Simulation summary

In3Ga3Al4Sb10 in Pm; HSE06 (remark: doubtful: it includes the strain energy of another functional's geometry); mixing energy relative to Ga3Al2Sb5 and In3Al2Sb5 in the Cm structure: 3.925 meV/atom